Calculated properties

Task: estimate the transition-state theory on ωB97M-V//r2SCAN+rVV10 with a CCSD(T) cluster correction result for the reaction BCl3(g) + H* → BCl2* + HCl(g) (exchange with a surface group; the two bonds swap partners) at a surface Ge atom on hydrogen-terminated Ge(111) surface (cell cross-section 1.25 nm² parallel to the surface) (remark: not checked against measurements).
Answer: log10 r (r in s⁻¹ per free site), from the gas phase at 1 Torr and 300 °C -9.8, log10 r (r in s⁻¹ per free site), from the gas phase at 1 Torr and 400 °C -8.0 and log10 r (r in s⁻¹ per free site), from the gas phase at 1 Torr and 500 °C -6.6

Q: What does transition-state theory on rev-vdW-DF2//r2SCAN+rVV10 give for the reaction C2H4(g) → C2H4* (addition to dangling bonds; one C atom bonds to each site) at neighbouring atoms of two dimers in one row (bare Si and bare Si) on clean Si(001)-2×1 (2.36 nm² cell) (remark: r2SCAN+rVV10 missed its lab check on barriers; a state with two lone dangling bonds may have a lower, spin-polarized form)?
A: The log10 r (r in s⁻¹ per free site), from the gas phase at 1 Torr and 600 °C is 4.7, the log10 r (r in s⁻¹ per free site), from the gas phase at 1 Torr and 800 °C is 4.2, the log10 r (r in s⁻¹ per free site), from the gas phase at 1 Torr and 1000 °C is 3.9, the base-10 logarithm of the rate constant (s⁻¹) at 400 °C, with the adsorbed state as the initial state is 11.7, the base-10 logarithm of the rate constant (s⁻¹) at 600 °C, with the adsorbed state as the initial state is 11.9 and the base-10 logarithm of the rate constant (s⁻¹) at 800 °C, with the adsorbed state as the initial state is 12.0.